| Compound | Case | Functional | Remark | Calculated mean energy of the minority-spin in-gap impurity band above the valence band maximum [eV] | Calculated minority-spin in-gap impurity band minimum (energy above the VBM) [eV] | Calculated upper limit of the minority-spin band of impurity gap states above the valence-band maximum (VBM) [eV] | Occupied fraction of the minority-spin impurity band in the gap [%] | Sn contribution to the minority-spin impurity band in the band gap [%] | in-gap IB weight on the NN atoms of Sn (minority spin, ↓) [%] |
|---|---|---|---|---|---|---|---|---|---|
| Mo-site-doped 2H-MoS2 (P63/mmc) with an atomic ratio Sn/(Mo + Sn) of 4.17% (7.7×10²⁰ cm⁻³) | layered bulk, q = 0 dopants in a periodic supercell, cell fixed at the host r2SCAN+rVV10 lattice, dopant site mm2, spin-orbit coupling not included | TASK on r²SCAN+rVV10 geometries | not checked against measurements; another form is close in energy, and other methods may prefer it; its carriers are neither clearly free nor bound; the valence band edge is ill-defined | 0.18 | 0.04 | 0.35 | 1 | 3 | 7 |